DFT results

r2SCAN run on Rh impurity at the bcc Mo Σ7 (321)[-111] symmetric tilt GB, A = 0.93 nm² per solute (remark: this method missed its lab check) finished: minimum segregation energy over all sites, relative to a substitutional site in bulk Mo (negative if bound) = -1.22 eV
HISS run on alpha-quartz SiO2 (P3_221, no. 154), Tc-for-Si substitution, spin magnetic moments of 3 and 4 μB in charge states 0 and -1, respectively (remark: such values missed their lab check) finished: ΔE_rel at q = 0, initial geometry q = -1 = 1.73 eV, Huang–Rhys factor in charge state 0, starting from the geometry of charge state -1 = 73, effective mode energy in charge state 0, one-dimensional 0/-1 configuration coordinate = 20 meV, ΔE_rel at q = -1, initial geometry q = 0 = 1.67 eV, Huang–Rhys factor in charge state -1, starting from the geometry of charge state 0 = 57, effective mode energy in charge state -1, one-dimensional 0/-1 configuration coordinate = 25 meV
LC-ωPBE-D3(BJ)/SMD//B3LYP-D4 run on the aqueous cleavage of the Si-O bond of Si(OH)3-OSi(OH)2F (a cluster model of SiO2) by OH⁻, 3 further explicit waters, etchant at 1 mol/L, associative path (remark: this method missed its lab check) finished: activation free energy at 25 °C (largest rise from the reactants or any earlier minimum) = 65.6 kJ/mol, log10 of the Eyring rate constant per bond (s⁻¹) at 25 °C and 1 M etchant = 1.3
optB88-vdW//rev-vdW-DF2 run on Rh(EtCp)(CO)2 adsorbed on Rh(111) precovered with 10.2 H per nm², slab cell with a surface area of 1.57 nm² (remark: the same calculation in rev-vdW-DF2 missed its lab check on clean surfaces) finished: E_ad (negative = bound) = -3.14 eV
harmonic transition-state theory on optB88-vdW//rev-vdW-DF2 run on reaction Hf(cyclo[CCHCHCHCH])(NH)Cl* → Hf(cyclo[CCHCHCHCH])Cl* + NH* on Hf/N-terminated HfN(100) (remark: the same calculation in rev-vdW-DF2 missed its lab check on barriers) finished: log10 of the forward rate coefficient in s⁻¹ at 200 °C = -9.2, log10 of the forward rate coefficient in s⁻¹ at 300 °C = -5.3, log10 of the forward rate coefficient in s⁻¹ at 400 °C = -2.6, log10 k_b (s⁻¹ per site, unit coverages) at 300 °C = 8.1
HSE06 run on Si2N2O (Cmc2_1, no. 36), pair made of an Al-for-Si substitution and an Al-for-Si substitution, charge +1, spin 3/2, about C1 symmetry, nucleus: N with 2 Si at 1.77 to 1.78 Å and 1 Al at 1.89 Å, 2.91 Å from the atom with the most spin finished: smallest-magnitude principal value of the ¹⁴N hyperfine tensor = -4.07 MHz, principal component of A(¹⁴N) with the second-largest magnitude = -4.23 MHz, largest-magnitude principal value of the ¹⁴N hyperfine tensor = 31.4 MHz, core spin-polarisation contribution to the ¹⁴N Fermi contact term = -11.7 MHz
PBE0-D3(BJ) run on gas-phase reaction Sc(OEt)3 + H2O → Sc(OH)(OEt)2 + EtOH (remark: not checked against measurements) finished: entropy of reaction, ΔS_rxn (T = 298 K, P = 1 bar) = 18 J/(mol K)
r2SCAN+rVV10 run on perovskite phase of NaTaO3, (111) layer biaxially strained by +2%, P21/c space group (remark: not checked against measurements) finished: avg. bond distance for Na = 2.576 Å, min. Na bond length = 2.400 Å, CN_eff(Na) = 8.3, maximum Na displacement from the ideal position = 0.15 Å, avg. bond distance for Ta = 1.988 Å, min. Ta bond length = 1.984 Å
r2SCAN run on MgO, pair made of a B-for-Mg substitution and an O vacancy, charge +1, Cs symmetry, local vibrational mode: the highest of 2, an asymmetric O-B-O stretch finished: KE(defect B)/KE(mode) = 0.67, KE(O)/KE(mode) for O at 1.43 Å from defect B (higher ratio of 2 such atoms) = 0.14, fraction of the mode's kinetic energy on an O atom 1.43 Å from the defect's B (smaller fraction of 2 such atoms) = 0.13, angle between ⟨110⟩ and the displacement of the defect B atom = 0 °
r2SCAN run on amorphous oxide with a metal composition of In:Ga:Zn = 3:2:1, In atom (bonded to 6 O; 3.72 Å from the defect) at an O vacancy holding one H (charge -1; as H on metal; the missing O was bonded to 1 In, 1 Ga and 1 Zn; nearest metals In at 1.7 Å, Ga at 1.8 Å, Ga at 2.7 Å, Ga at 3.1 Å and In at 3.7 Å) (remark: such values missed their lab check, which had only other elements; a learned potential made the glass; metals trap two of the electrons, and in HSE06 such forms are almost never as stable as charge +1; includes a lasting rearrangement of the glass) finished: ¹¹⁵In C_Q = 123 MHz, electric field gradient asymmetry parameter = 0.84
RPBE on r2SCAN geometries run on Ni2Si (Pnma, no. 62), Be-for-Si substitution, chemical potentials bounded by the elemental phases or spontaneous vacancy formation, competing compounds not considered (remark: not checked against measurements) finished: Be impurity formation energy in the Ni-rich limit, referenced to bulk Be = -1.22 eV, Be impurity formation energy in the Si-rich limit, referenced to bulk Be = 0.32 eV
HSE06 run on zircon-type HfSiO4, pair made of an Al-for-Si substitution and an Al-for-Si substitution, lowest formation energy configuration for each q (remark: the pair may not be bound; not checked against measurements) finished: lowest principal value of the elastic dipole tensor for q = -2, E_F = E_VBM (positive = expansive) = 12.3 eV, P_2 (principal elastic dipole components ordered P_1 ≤ P_2 ≤ P_3, positive = expansive), q = -2, E_F = E_VBM = 12.4 eV, maximum eigenvalue of the elastic dipole tensor P_ij for q = -2 and E_F = E_VBM (positive = expansive) = 27.4 eV
PBEsol run on diffusion of the Si self-interstitial along the coincidence interface of B20 CoSi(001) with bcc Ta(110), domain matching at 6:15 surface unit cells, 1° twist, Ta carrying strains of 2.7% and -3.2% (remark: the same calculation in r2SCAN missed its lab check; an idealized interface; not relaxed in its magnetic state; the defect's lowest form includes an antisite, and might come apart; the interface was relaxed in a higher electronic state) finished: migration barrier along the easiest direction, referenced to bulk = 0.94 eV, migration barrier in the easiest direction minus the bulk's, plus the segregation energy = -3.70 eV
r2SCAN run on Si (Fd-3m), Re on Si's site at the 90° Shockley partial, Burgers vector 1/6⟨112⟩, line along ⟨110⟩, glide plane (111), core structure: glide set, with the single-period reconstruction, one defect per 15.4 Å of line finished: nearest-neighbour distance of Re in the bulk, charge state -1 = 2.34 Å, q_Löwdin(Re), bulk, defect charge -1 = 0.06 e
r2SCAN with semicore states run on amorphous In-Ga-Zn oxide (In:Ga:Zn = 4:1:1), In atom (bonded to 5 O at 2.06 to 2.26 Å), defect-free, quenched sample 5 (remark: such values missed their lab check, which had only other elements; a learned potential made the glass) finished: ¹¹⁵In C_Q = 181 MHz
HSE06 on r2SCAN+rVV10 geometries run on wurtzite-structure Al0.75Sc0.25N with 6.25% cation-site occupancy by hafnium and 2.08% charge-compensating metal-site vacancies, uniform switching path through layered-hexagonal, (0001) film, ε_biax = -1%, one quasirandom Al32Sc12Hf3N48 cell (remark: not checked against measurements) finished: energy barrier to polarisation reversal, ΔE_b = 255.2 meV per formula unit
HSE06 on r2SCAN geometries run on amorphous oxide with a metal composition of In:Ga:Zn = 5:1:3, Zn atom (bonded to 4 O; 2.95 Å from the defect) at interstitial H (charge -1; as a hydroxyl; nearest metals In at 2.3 Å, Zn at 2.5 Å, In at 2.5 Å, In at 2.7 Å and Zn at 3.0 Å) (remark: such values missed their lab check; a learned potential made the glass; metals trap two of the electrons, and in HSE06 such forms are almost never as stable as charge +1; includes a lasting rearrangement of the glass) finished: nuclear quadrupole coupling constant C_Q of ⁶⁷Zn = -18.5 MHz
r2SCAN on r2SCAN+rVV10 geometries run on clean Ge(100)-p(2×2) surface with asymmetric dimers, Hf atom (bonded to 4 N, and to 2 Ge of the surface) of intact adsorbed Hf(NMe2)4, coverage 0.78 × 10¹⁴ cm⁻² finished: Bader charge on Hf in the ground state = 2.29 e
PBEsol run on antipolar orthorhombic (Pbca) ZrO2 with Al on 12.5% of the cation sites and W on 6.25% of the cation sites, stress-free, one quasi-random Zr26Al4W2O64 cell (remark: not checked against measurements) finished: calculated electronic band gap (counting any defect levels) = 2.1 eV
harmonic transition-state theory on r2SCAN+rVV10//rev-vdW-DF2 run on IrF6* → IrF5* + F* on Ir(211) precovered with 3.7 Al/nm², slab cell with a surface area of 1.09 nm² (remark: the same calculation in rev-vdW-DF2 missed its lab check on clean surfaces' barriers; the surface itself rearranges; may be too fast, as any rise to the separated fragments isn't counted) finished: log10 γ at 300 °C, γ = reaction probability per gas-surface collision = 0.0
r2SCAN ΔSCF run on 4H-SiC, pair made of a Be-for-Si substitution and a Sc-for-Si substitution, 4H polytype, charge -1, on the Si site with 4 C at 1.88 to 1.89 Å, atom: C with 1 Be at 1.77 Å, 2 Si at 1.87 to 1.88 Å and 1 Sc at 2.21 Å, 1.8 Å from the defect (remark: such values missed their lab check; HSE06 may give another structure; less sure, as charge may have moved towards the hole) finished: C 1s core-level shift relative to the same site in the perfect crystal = -0.73 eV, C 1s core-level binding energy shift relative to the average over C sites in the perfect crystal = -0.76 eV, final-state relaxation contribution to the C 1s BE shift from the perfect-lattice value at the same site = -1.08 eV
r2SCAN with semicore states run on amorphous oxide with a metal composition of In:Ga:Zn = 2:1:2, Zn atom (bonded to 4 O at 1.93 to 2.00 Å), non-defective cell, melt-quench realization 6 (remark: such values missed their lab check; a learned potential made the glass) finished: nuclear quadrupole coupling constant C_Q of ⁶⁷Zn = 10.9 MHz
HSE06 run on AlN, pair made of a Ge-for-Al substitution and a N vacancy, overall spin moment 0 μB when the defect charge is 0, 1 μB when it is -1, metastable arrangement when it is 0 (remark: one charge is never the lowest (negative U); such values missed their lab check) finished: emission linewidth at 0 K for hole capture by the -1 charge state = 0.52 eV
r2SCAN run on amorphous In-Ga-Zn oxide (In:Ga:Zn = 2:3:1), Ga atom (bonded to 5 O; 3.77 Å from the defect) at an O vacancy holding two H (charge 0; as two H on metals; the missing O was bonded to 1 In, 2 Ga and 1 Zn; nearest metals Ga at 2.0 Å, Ga at 2.2 Å, In at 2.3 Å, Zn at 2.8 Å and Ga at 3.4 Å) (remark: not checked against measurements; a learned potential made the glass; with the core hole its sign may differ) finished: Ga 1s XPS binding energy shift (initial-state approximation) referenced to the mean of all Ga sites in the defect-free film = -0.40 eV, initial-state contribution to the Ga 1s binding energy shift, referenced to the same atom with no defect present = 0.11 eV